DFT results

Task: estimate the PET-OMat-S (machine-learned potential) result for Li₂SnSe₂Te in Cmc2₁ (pressure: 0.5 GPa).
Answer: volume 28 Å³/atom